compound	space group	system	method	distance from the Ce atom to its nearest neighbour, O (charge -2) [Å]	displacement of the Ce atom from the lattice site (charge -2) [Å]	distance from the Ce atom to its nearest neighbour, O (charge -3) [Å]	displacement of the Ce atom from the lattice site (charge -3) [Å]
ZrSiO4	I41/amd	Ce on Si's site	hybrid DFT (HSE06)	2.12	0.86	2.13	1.01